crystal	theory	remark	result
CdF2(111) [Fm-3m]/Gd3BiO3(001) [C2/m] heterostructure	r2SCAN+rVV10 with HSE06 band edges	4f levels left out	barrier height for holes going from CdF2 to Gd3BiO3 -5.23 eV; barrier height for electrons going from Gd3BiO3 to CdF2 -0.629 eV
Ti2AlN(0001) [P63/mmc]/BN(111)A [F-43m], coincidence cell 4	r2SCAN+rVV10	this method failed a lab check: work of separation	work per unit area to separate the interface into two free surfaces 5.06 J m-2
RbTmO2(10-11) [R-3m]/Bi2SiO5(110) [Cmc21]	r2SCAN+rVV10	-	work per unit area to separate the interface into two free surfaces 1.02 J m-2; shortest interfacial contact distance 2.10 Å; interfacial dipole -1.69 eV
LaOBr(001) [P4/nmm]/SnO2(110) [P42/mnm] heterostructure	r2SCAN+rVV10 with HSE06 band edges	-	barrier height for holes going from LaOBr to SnO2 0.645 eV; barrier height for electrons going from SnO2 to LaOBr 2.82 eV